Simulation summary

Q: What does DFT (r2SCAN) give for CaFe$_2$Ge$_2$ [C2/m, monoclinic]?
A: The bulk modulus is 81 GPa.

Q: What does r²SCAN+D4 give for S$_2$O$_7$I$_3$Cl$_3$ [P1, triclinic]?
A: The energy above competing phases is 18 meV/atom.

Q: What does DFT (r2SCAN) give for Be$_2$AlB$_2$ [Pmma, orthorhombic]?
A: The formation energy is 0.07 eV per atom.

Task: estimate the DFT (r2SCAN) result for BaCuSe$_2$ [I4/mmm, tetragonal].
Answer: net magnetic moment 0.00 μB per atom